DFT results

1. aqueous species Co(H3SiO4)(OH)(H2O)4⁺, octahedral, singlet, ligand bound by 1 O, protonated at O ×3; ligand, in any protonation state: silicate: ωB97M-V/SMD//B3LYP-D4 with 12 explicit outer waters sum of IAO charges on the outer-shell water molecules 0.40 e
2. aqueous [Pb(SO4)(OH)(H2O)3]⁻, square pyramidal, singlet, ligand bound by 1 sulfuryl O; ligand, in any protonation state: sulfate: ωB97M-V/SMD//B3LYP-D4 with 12 explicit outer waters sum of IAO charges on the outer-shell water molecules -0.36 e
3. aqueous [Cr(C2O4)(OH)(H2O)3], octahedral, quartet, ligand bound by 2 carboxyl O; ligand, in any protonation state: oxalate: ωB97M-V/SMD//B3LYP-D4 with 12 explicit outer waters sum of IAO charges on the outer-shell water molecules 0.14 e
4. aqueous-phase [Ru(C2H8N2)3]3+, octahedral, doublet, ligand bound by 6 amine N; ligand, in any protonation state: ethylenediamine: ωB97M-V/SMD//B3LYP-D4 with 12 explicit outer waters sum of IAO charges on the outer-shell water molecules 0.31 e
5. monoanion [Ag(NO3)(OH)(H2O)]⁻ in water solution, T-shaped, singlet, ligand bound by 1 O; ligand, in any protonation state: nitrate: ωB97M-V/SMD//B3LYP-D4 with 12 explicit outer waters sum of IAO charges on the outer-shell water molecules -0.30 e